r2SCAN meta-GGA predicts that orthorhombic K2Hg(BrO3)2(NO3)2 (Pnnm) has an electrons per atom (filled shells, K 3p) of 6.0, a band centre from the valence band top (filled shells, K 3p) of -11.11 eV, an electrons per atom (filled shells, Hg 5d) of 9.9, a band centre from the valence band top (filled shells, Hg 5d) of -4.66 eV, an electrons per atom (filled shells, N 2p) of 1.8 and a band centre from the valence band top (filled shells, N 2p) of -7.81 eV.
r2SCAN+U predicts that cubic CeCu3Mn4O12 (Im-3) has an electrons per atom (filled shells, Ce 5d) of 1.4, a band centre from the Fermi level (filled shells, Ce 5d) of -4.68 eV, an electrons per atom (filled shells, Ce 4f) of 0.8, a band centre from the Fermi level (filled shells, Ce 4f) of -2.61 eV, an electrons per atom (filled shells, Cu 3d) of 9.2 and a band centre from the Fermi level (filled shells, Cu 3d) of -2.70 eV.
r2SCAN meta-GGA gives hexagonal Eu3Cu8Sn4 (P63mc) an electrons per atom (filled shells, Sn 5s) of 1.4, a band centre from the Fermi level (filled shells, Sn 5s) of -7.78 eV, an electrons per atom (filled shells, Sn 5p) of 3.2 and a band centre from the Fermi level (filled shells, Sn 5p) of -2.75 eV.
r2SCAN meta-GGA predicts that triclinic Zn4Al3 (P-1) has an electrons per atom (filled shells, Zn 3d) of 9.9, a band centre from the Fermi level (filled shells, Zn 3d) of -7.97 eV, an electrons per atom (filled shells, Al 3p) of 2.8 and a band centre from the Fermi level (filled shells, Al 3p) of -4.43 eV.
r2SCAN meta-GGA predicts that Bi8Ti4O21 (C2) has an electrons per atom (filled shells, O 2p) of 4.9 and a band centre from the valence band top (filled shells, O 2p) of -2.47 eV.
r2SCAN meta-GGA predicts that monoclinic Ag3Bi2SnSe6 (C2/m) has an electrons per atom (filled shells, Ag 4d) of 9.8, a band centre from the Fermi level (filled shells, Ag 4d) of -3.88 eV, an electrons per atom (filled shells, Bi 6s) of 2.0, a band centre from the Fermi level (filled shells, Bi 6s) of -10.85 eV, an electrons per atom (filled shells, Bi 6p) of 2.3 and an electrons per atom (filled shells, Sn 5s) of 1.7.
r2SCAN meta-GGA predicts that Pd3Pt (Cmmm) has an electrons per atom (filled shells, Pd 4d) of 9.2, a band centre from the Fermi level (filled shells, Pd 4d) of -2.65 eV, an electrons per atom (filled shells, Pt 5d) of 8.9 and a band centre from the Fermi level (filled shells, Pt 5d) of -3.10 eV.
r2SCAN meta-GGA gives monoclinic Ti2TaRh3 (P2/m) an electrons per atom (filled shells, Ti 3d) of 2.7, a band centre from the Fermi level (filled shells, Ti 3d) of -2.49 eV, an electrons per atom (filled shells, Ta 5d) of 3.9, a band centre from the Fermi level (filled shells, Ta 5d) of -2.73 eV, an electrons per atom (filled shells, Rh 4d) of 8.3 and a band centre from the Fermi level (filled shells, Rh 4d) of -3.35 eV.
r2SCAN+U predicts that rhombohedral ZnMn3O7 (R-3) has an electrons per atom (filled shells, Zn 3d) of 9.9, a band centre from the valence band top (filled shells, Zn 3d) of -4.42 eV, an electrons per atom (filled shells, Mn 3d) of 4.8, a band centre from the valence band top (filled shells, Mn 3d) of -3.91 eV, an electrons per atom (filled shells, O 2p) of 5.0 and a band centre from the valence band top (filled shells, O 2p) of -2.99 eV.
r2SCAN meta-GGA predicts that rhombohedral La2RhAg (R3m) has an electrons per atom (filled shells, La 5d) of 2.1, a band centre from the Fermi level (filled shells, La 5d) of -1.96 eV, an electrons per atom (filled shells, La 4f) of 0.2, a band centre from the Fermi level (filled shells, La 4f) of -2.10 eV, an electrons per atom (filled shells, Rh 4d) of 8.3 and a band centre from the Fermi level (filled shells, Rh 4d) of -2.60 eV.
r2SCAN meta-GGA predicts that hexagonal Zr4AuSnC2 (P-6m2) has an electrons per atom (filled shells, Sn 5p) of 2.8, a band centre from the Fermi level (filled shells, Sn 5p) of -2.93 eV, an electrons per atom (filled shells, C 2p) of 3.3 and a band centre from the Fermi level (filled shells, C 2p) of -3.29 eV.
r2SCAN meta-GGA predicts that NbWMo6 (P4/mmm) has an electrons per atom (filled shells, Nb 4d) of 4.1, a band centre from the Fermi level (filled shells, Nb 4d) of -2.60 eV, an electrons per atom (filled shells, W 5d) of 4.8, a band centre from the Fermi level (filled shells, W 5d) of -2.93 eV, an electrons per atom (filled shells, Mo 4d) of 5.2 and a band centre from the Fermi level (filled shells, Mo 4d) of -2.77 eV.
r2SCAN meta-GGA predicts that monoclinic Eu(CO3)F (C2) has an electrons per atom (filled shells, Eu 5d) of 1.0, a band centre from the valence band top (filled shells, Eu 5d) of -4.23 eV, an electrons per atom (filled shells, Eu 4f) of 6.2, a band centre from the valence band top (filled shells, Eu 4f) of -0.99 eV, an electrons per atom (filled shells, C 2p) of 1.4 and a band centre from the valence band top (filled shells, C 2p) of -6.11 eV.
r2SCAN meta-GGA predicts that tetragonal BaPtAuSn2 (P4/nmm) has an electrons per atom (filled shells, Ba 5p) of 6.0, a band centre from the Fermi level (filled shells, Ba 5p) of -13.47 eV, an electrons per atom (filled shells, Pt 5d) of 9.1, a band centre from the Fermi level (filled shells, Pt 5d) of -3.39 eV, an electrons per atom (filled shells, Au 5d) of 9.7 and a band centre from the Fermi level (filled shells, Au 5d) of -4.64 eV.
r2SCAN+rVV10 gives triclinic C34H22N6O14Zn4 (P-1) an electrons per atom (filled shells, N 2p) of 3.3, a band centre from the valence band top (filled shells, N 2p) of -5.48 eV, an electrons per atom (filled shells, H 1s) of 0.7 and a band centre from the valence band top (filled shells, H 1s) of -6.04 eV.
r2SCAN+rVV10 predicts that monoclinic C12H12N6O8 (P21/c) has an electrons per atom (filled shells, N 2p) of 3.4 and a band centre from the valence band top (filled shells, N 2p) of -6.27 eV.